DFT results

Within LAK on r2SCAN geometries, an In atom (neighbours O at 2.15, 2.19, 2.21, 2.22, 2.36 and 2.40 Å; nearest metal In at 3.22 Å; 3.24 Å from the defect) at interstitial H (charge 0; as H on metal; nearest metals Zn at 1.7 Å, Zn at 1.9 Å, Zn at 2.5 Å, Zn at 3.1 Å and Zn at 3.1 Å) in amorphous In-Zn-O with In:Zn = 1:1 (remark: a learned potential made the glass; the structure isn't a minimum in HSE06; this form is never the stable one in HSE06) is found to have a s-like net spin within the atom's PAW radius of -0.001 electrons, a p-projected spin density integrated over the atomic PAW sphere of -0.002 electrons and a spin-up minus spin-down d occupation in the atom's PAW sphere of 0.000 electrons. Within DFT (r2SCAN), an O atom (neighbours Ga at 1.85 Å (which has 3 O), Ga at 1.89 Å (5 O), Zn at 1.94 Å (5 O); 3.2 Å from the defect) at an O vacancy holding one H (charge 0; as H on metal; the missing O was bonded to 1 In, 1 Ga and 2 Zn; nearest metals Ga at 1.8 Å, Zn at 2.1 Å, In at 2.4 Å, Zn at 2.5 Å and Ga at 3.5 Å) in InGaZnO4 quenched into the amorphous state at 3 K ps⁻¹ (remark: a learned potential made the glass; it may ionize in a larger cell; this form is never the stable one in HSE06) is found to have a s-like net spin within the atom's PAW radius of 0.006 electrons and a p-projected spin density integrated over the atomic PAW sphere of 0.058 electrons. An O atom (neighbours Zn at 1.88 Å (which has 4 O), Zn at 2.04 Å (4 O), In at 2.24 Å (6 O), In at 2.25 Å (5 O); 2.37 Å from the defect) at interstitial H (charge 0; as H on metal; nearest metals Zn at 1.8 Å, Zn at 2.0 Å, In at 2.3 Å, In at 3.0 Å and Zn at 3.1 Å) in amorphous In-Zn-O with In:Zn = 1:3 was studied in DFT (r2SCAN) (remark: a learned potential made the glass; the structure isn't a minimum in HSE06; this form is never the stable one in HSE06), where its s-like net spin within the atom's PAW radius equals 0.004 electrons and its p-projected spin density integrated over the atomic PAW sphere equals 0.070 electrons. Within HSE06 on r2SCAN geometries, an O atom (neighbours Ga at 1.87 Å (which has 5 O), Ga at 1.89 Å (5 O), Ga at 1.93 Å (3 O); 2.9 Å from the defect) at an O vacancy (charge +1; the missing O was bonded to 3 Ga; nearest metals Ga at 1.6 Å, Ga at 2.8 Å, Ga at 2.9 Å, Ga at 3.2 Å and Ga at 3.3 Å) in amorphous Ga2O3 (remark: a learned potential made the glass; this form is never the stable one in HSE06) is found to have a s-like net spin within the atom's PAW radius of 0.005 electrons and a p-projected spin density integrated over the atomic PAW sphere of 0.053 electrons.